1. monoclinic ZrO2 in P21/c, Si on Zr's site next to Ta on Zr's site, charge -1, C1 symmetry: PBEsol at r2SCAN's lattice average distance between the defect Si atom and 3 neighboring O atoms 1.779 angstrom